BiAlV2O8 (space group P-3m1, no. 164); r²SCAN; basal-plane hole effective mass 5.1 m_e; c-axis hole effective mass 0.66 m_e
C7H4CoO2S (space group C2/c, no. 15); r²SCAN+rVV10; effective mass of electrons 4.70 m_e
ZrGeTeSe3 (space group Cmc21, no. 36); r²SCAN+rVV10; c-axis hole effective mass 0.31 m_e; hole eff. mass (b direction) 0.59 m_e; effective hole mass parallel to a 1.1 m_e
NiIrGe2 (space group Pmn21, no. 31); r²SCAN; Ge 4p orbital occupancy per atom 2.8; Ge 4p-band center vs. E_F (occupied states) -4.17 eV